## Zr$_2$S$_2$SeTe (space group Pm)
PET-OMat-S (machine-learned potential) results
remark: doubtful: it includes the strain energy of another functional's geometry
heat of formation: -1.16 eV per atom

## Sr$_2$RuZrO$_6$ (space group P4/mmm)
MACE-MPA-0 (machine-learned potential) results
heat of formation: -2.62 eV per atom

## SnSi7C8 (space group P3m1)
HSE06@PBE results
theoretical band gap: 1.48 eV

## Cr2Si (space group P-3m1)
r²SCAN results
remark: doubtful
mean density of states in a window of roughly ±0.2 eV centred on E$_F$: 0.514 states/eV per atom
spin polarization near E$_F$: -99.73 %
maximum site-projected spin moment: 2.008 μB

## Zn$_2$ScAl$_3$O$_8$ (space group R$\bar{3}$m)
SevenNet-0 (machine-learned potential) results
heat of formation: -2.70 eV per atom

## Th2N2BrCl (space group P21/m), +1.5% biaxial strain in the (001) plane
r²SCAN results
electron effective mass m*: 0.75 m_e

## TaSi$_2$C$_3$ (space group P3m1), -1.5% axial strain in the [0001] direction
GGA-PBEsol results
mean density of states in a window of roughly ±0.2 eV centred on E$_F$: 0.379 states/eV per atom
elastic strain energy: 3.251 meV/atom
σ$_{uniaxial}$ (tensile > 0): -6.044 GPa

## LuNaSSe (space group I41md)
GGA-PBE results
lowest zone-centre optic mode frequency (negative when imaginary): 53.23 cm^-1
direction-averaged optical dielectric constant: 6.090
polarization-averaged long-wavelength refractive index: 2.468

## In3GaN4 (space group C2/m), -0.8% biaxial strain in the (001) plane
PET-MAD-S 1.6 (machine-learned potential) results
mean atomic volume: 11.7 A^3/atom

## BaAlGe (space group P-6m2)
LDA results
heat of formation: -0.53 eV per atom

## NbBi (space group I4$_1$md), +1.6% (001) biaxial strain, out-of-plane dimension fixed
LDA results
remark: without LO-TO splitting
highest phonon wavenumber at q = 0 (without LO–TO splitting): 200 cm^-1

## ordered HfS$_{1.5}$Se$_{0.5}$ (space group P3m1)
rVV10 results
remark: without LO-TO splitting
highest phonon wavenumber at q = 0 (without LO–TO splitting): 314 cm^-1